Computed values

crystal  symmetry  method  remark  formation enthalpy [eV per atom]
Hf3Zr2Ti2N7  C2/m  HSE06 hybrid DFT  doubtful: it includes the strain energy of another functional's geometry  -1.8